Simulation summary

DFT-r2SCAN predicts that orthorhombic Mg3HfTi2Pt6 in Cmmm has a ΔH_f of -0.99 eV atom⁻¹. PET-MAD-S 1.6 (machine-learned potential) predicts that rhombohedral Mo3Ru3Ga2 in R3m has a ΔH_f of -0.17 eV atom⁻¹. DFT-PBEsol predicts that Hf4CrCN4 in I4mm has a ΔH_f of -1.52 eV atom⁻¹. r2SCAN+D3(BJ) predicts that orthorhombic In3B5N6As2 in Pmm2 (remark: doubtful: it relaxed to a cell whose proportions differ from the given one's by over 8%) has a ΔH_f of 0.25 eV atom⁻¹. DFT-r2SCAN predicts that rhombohedral MgMn4Ga3 in R-3m has a ΔH_f of -0.14 eV atom⁻¹. DFT (LDA) predicts that trigonal Ru2IrO6 in P-3m1 has a ΔH_f of -1.28 eV atom⁻¹. DFT-PBEsol gives rhombohedral LaCdPO in R-3m a ΔH_f of -1.84 eV atom⁻¹. PET-MAD-S 1.6+D3(BJ) (machine-learned potential) predicts that monoclinic C5H5FIN in P21/m (remark: doubtful: it relaxed to a cell whose proportions differ from the given one's by over 8%) has a ΔH_f of -0.27 eV atom⁻¹. PET-MAD-S 1.6 (machine-learned potential) gives rhombohedral KCd2Hg2As3 in R-3m a ΔH_f of -0.23 eV atom⁻¹. PET-OMAD-S (machine-learned potential) gives cubic InZrCu4 in F-43m a ΔH_f of -0.16 eV atom⁻¹. r2SCAN+SOC gives orthorhombic Ga4NP2As in Pmm2 a ΔH_f of -0.35 eV atom⁻¹. rMS-RPBEl predicts that NiCu6 in R-3 has a ΔH_f of 0.01 eV atom⁻¹. DFT-r2SCAN gives tetragonal Sc2Cu2S5 in P42/m a ΔH_f of -1.10 eV atom⁻¹. optPBE-vdW gives tetragonal Mg4Ta2Pd3Pt3 in P4/mmm a ΔH_f of -0.70 eV atom⁻¹. r2SCAN+D3(BJ) gives tetragonal CaSnO3 in P4/mbm (remark: doubtful: it includes the strain energy of another functional's geometry) a ΔH_f of -2.56 eV atom⁻¹. DFT-PBEsol predicts that La2MnFe3As4 in P-4m2 (remark: not the ground state) has a ΔH_f of -0.63 eV atom⁻¹. DFT-PBEsol gives monoclinic CoNiGeSi in Pm a ΔH_f of -0.48 eV atom⁻¹. DFT-r2SCAN gives monoclinic Zr4Pd3Au in Pm a ΔH_f of -0.65 eV atom⁻¹. PET-OMAD-S (machine-learned potential) predicts that Cu2CdGeTe4 in I-42m has a ΔH_f of -0.12 eV atom⁻¹. DFT-PBEsol gives monoclinic LiC2Se2 in C2/m a ΔH_f of 0.14 eV atom⁻¹. DFT-HSE06 gives rhombohedral Fe3IrSi4 in R3 (remark: doubtful) a ΔH_f of -0.29 eV atom⁻¹. optB86b-vdW gives lacunar spinel Ti4GaS8 (remark: doubtful: it includes the strain energy of another functional's geometry) a ΔH_f of -1.43 eV atom⁻¹. SevenNet-l3i5 (machine-learned potential) gives tetragonal MnNi6Cd in P4/mmm a ΔH_f of 0.02 eV atom⁻¹. DFT-HSE06 gives monoclinic MgZrGa6 in C2/m (ordered C2/m structure) (remark: doubtful: it includes the strain energy of another functional's geometry) a ΔH_f of -0.27 eV atom⁻¹.